DFT results

r²SCAN run on SrScIrO6 in P312, trigonal finished: reflectance at 450 nm = 35 %, reflectance at 550 nm = 32 %, reflectance at 633 nm = 29 %, reflectance at 650 nm = 29 %
r²SCAN run on Th2CH2 in P-3m1, trigonal finished: reflectance at 450 nm = 29 %, reflectance at 550 nm = 35 %, reflectance at 633 nm = 45 %, reflectance at 650 nm = 47 %